* α-cristobalite SiO₂(101) surface with 4.9 single silanol groups per nm², Sb atom (in C8H23OSb2Si2; bonded to 2 Si and Sb) of the adsorbed product of the step O-Sb(OEt)2* + Sb(SiMe3)3 → O-Sb(OEt)(Sb(SiMe3)2)* + SiMe3(OEt) (earlier: Sb(OEt)3 binds at O-H and loses OEt as EtOH), coverage 0.61 per nm²: r2SCAN ΔSCF on r2SCAN+rVV10 geometries (remark: not checked against measurements; the product may have lower forms; less sure, as electrons probably drifted into a level that the hole pulls down) core-level Sb 3d5/2 binding-energy shift (relative to Sb bonded to 3 Si in gaseous Sb(SiMe3)3) 0.46 eV, final-state (screening) part of the Sb 3d5/2 shift (relative to Sb bonded to 3 Si in gaseous Sb(SiMe3)3) -0.70 eV
* carbon (C) (Fd-3m), substitutional Se dopant (SeC), charge +1, spin 1/2, about Cs symmetry, nucleus: C with 4 C at 1.54 to 1.57 Å, 2.93 Å from the atom with the most spin: r2SCAN on HSE06 geometries ∫(ρ↑ − ρ↓) dV over the atom's Voronoi cell 0.013 electrons